Simulation summary

crystal & space group & system & method & remark & result \\
\hline
Cu3Au & Pm-3m & slip by 1/2[1-10] on (111), between atomic planes 2.12 Å apart, under 2% tensile biaxial strain in the plane & RPBE on r2SCAN geometries & not checked against measurements & unstable stacking-fault energy, also relaxed sideways 252 mJ/m² \\
Cu₃Ge & Pmmn, no. 59 & slip on (010) with slip vector [100], between atomic planes 2.08 Å apart, axes b < c < a & RPBE on r2SCAN geometries & not checked against measurements & unstable stacking fault energy γ_usf with relaxation only normal to the slip plane 502 mJ/m² \\
Zn & P63/mmc & slip by 1/3[-12-10] on (10-11) & LDA on r2SCAN geometries & not checked against measurements & unstable stacking fault energy γ_usf with relaxation only normal to the slip plane 599 mJ/m² \\
NiSi₂ & Fm-3m, no. 225 & shear displacement of 1/2[1-10] across the (111) slip plane, between atomic planes 1.52 Å apart, under 2% compressive biaxial strain in the plane & LDA on r2SCAN geometries & not checked against measurements; the true top may lie between two points & unstable stacking-fault energy, also relaxed sideways 755 mJ/m² \\